According to hybrid DFT (HSE06), monoclinic BaAlSiN₃ in P2₁ has a mean bond length between the Ba site and its 5 nearest neighbours of 2.806 Å.

According to DFT (r2SCAN), BaHfSiO5 in C2/c has a mean bond length between the Ba site and its 5 nearest neighbours of 2.655 Å.